Simulation summary

* tetragonal AlZn2MgCa (I-4m2), neutral native Mg interstitial, supercell of 25 atoms: HSE06 density of states within about 0.4 eV of the Fermi level 0.361 states/eV per atom
* monoclinic W2As3 (C2/m), Ir at the W position (8-fold site), on 1 of 12 sublattice sites: vdW-DF2 density of states within about 0.4 eV of the Fermi level 0.390 states/eV per atom
* orthorhombic Al8AgY2 (Cmmm), Zn at the Al position (site 2 of 3), on 1 of 24 sublattice sites: GGA-PBEsol density of states within about 0.4 eV of the Fermi level 0.330 states/eV per atom
* orthorhombic ordered Sn0.5Ge0.25Si0.25 (Ama2): optPBE-vdW density of states within about 0.4 eV of the Fermi level 0.134 states/eV per atom
* SnSi6C (P3m1), neutral Si vacancy (site 2 of 6), 32-atom cell: LAK density of states within about 0.4 eV of the Fermi level 0.179 states/eV per atom
* triclinic AlIn5As6 (P-1), neutral As on the Al site, supercell of 48 atoms: r²SCAN+rVV10 density of states within about 0.4 eV of the Fermi level 0.449 states/eV per atom
* tetragonal AgBaO2 (P4/mmm), Ca at the Ba position, 25% Ca-doped: HSE06 density of states within about 0.4 eV of the Fermi level 0.128 states/eV per atom
* orthorhombic BiIn2Au3 (Cmcm): r²SCAN density of states within about 0.4 eV of the Fermi level 0.361 states/eV per atom
* cubic AlCaF6 (Fm-3m), neutral Ca on the Al site, supercell of 32 atoms: vdW-DF-cx density of states within about 0.4 eV of the Fermi level 1.237 states/eV per atom
* hexagonal AlMoNbC (P6_3mc), neutral Al on the Nb site, supercell of 32 atoms: HSE06 density of states within about 0.4 eV of the Fermi level 0.327 states/eV per atom
* hexagonal Zn3Pt2Sr (P6/mmm), La at the Sr position, on 1 of 6 sublattice sites: HSE06 density of states within about 0.4 eV of the Fermi level 0.326 states/eV per atom
* CsMnVCl6 (P312), neutral H interstitial, 27-atom cell: r²SCAN+rVV10 density of states within about 0.4 eV of the Fermi level 0.189 states/eV per atom, spin polarisation near the Fermi level 100 %, net spin moment of the cell 22 μB, largest spin moment on one atom 4.532 μB